Computed values

We ran r2SCAN meta-GGA on La2Lu3Pd2Ag2 (I4mm) and found that its density is 9.47 g/cm³, its energy above competing phases is 39 meV/atom, its cohesive energy is 4.38 eV/atom and its states at Fermi level is 0.72 per eV per atom.

When Na2CaHfO4 (C2) is calculated with r2SCAN meta-GGA, the density is 5.38 g/cm³ and the cohesive energy is 5.61 eV/atom.

We ran DFT (PBEsol) on Li6PbSi (P3m1) and found that its density is 3.42 g/cm³ and its states at Fermi level is 0.24 per eV per atom.

We ran r2SCAN+D4 on BiO(HCO2) (P21/m) and found that its density is 6.31 g/cm³ and its energy above competing phases is 147 meV/atom.

We ran DFT (PBEsol) on NaNbO2(OH)2 (Pc) and found that its density is 3.70 g/cm³.

When LuIrAl (Pnma) is calculated with r2SCAN meta-GGA, the density is 11.97 g/cm³, the energy above competing phases is -22 meV/atom, the cohesive energy is 6.07 eV/atom and the states at Fermi level is 0.49 per eV per atom.

We ran r2SCAN+rVV10 on LaIrI (P-3m1) and found that its density is 7.98 g/cm³, its energy above competing phases is -19 meV/atom, its cohesive energy is 5.68 eV/atom and its states at Fermi level is 0.23 per eV per atom.

When Pb3ZrO6 (R3) is calculated with r2SCAN meta-GGA, the density is 9.05 g/cm³, the energy above competing phases is 58 meV/atom and the cohesive energy is 5.00 eV/atom.

When Ta4VRu3 (P4/mmm) is calculated with r2SCAN+rVV10, the density is 14.48 g/cm³, the cohesive energy is 7.69 eV/atom and the states at Fermi level is 0.55 per eV per atom.

We ran r2SCAN+D4 on GePSeS2 (P21/c) and found that its density is 3.48 g/cm³ and its energy above competing phases is 41 meV/atom.

When Li2Ni3Si (P-3m1) is calculated with DFT (PBE), the density is 5.63 g/cm³, the energy above competing phases is 26 meV/atom, the cohesive energy is 4.00 eV/atom and the states at Fermi level is 0.70 per eV per atom.

When PrTiO2N (P212121) is calculated with r2SCAN+rVV10, the density is 6.44 g/cm³ and the energy above competing phases is -33 meV/atom.

We ran r2SCAN+rVV10 on Ba2H3Br (P-3m1) and found that its density is 4.63 g/cm³, its energy above competing phases is -2 meV/atom and its cohesive energy is 3.34 eV/atom.

We ran r2SCAN meta-GGA on Th2O2SeS (P4mm) and found that its density is 9.04 g/cm³, its energy above competing phases is 10 meV/atom and its cohesive energy is 7.10 eV/atom.

When La2MgBe2Si4 (Cmmm) is calculated with DFT (PBEsol), the density is 3.94 g/cm³ and the states at Fermi level is 0.31 per eV per atom.

When Na3Zn2SbO6 (C2/m) is calculated with r2SCAN meta-GGA, the density is 5.21 g/cm³, the energy above competing phases is -14 meV/atom and the cohesive energy is 3.93 eV/atom.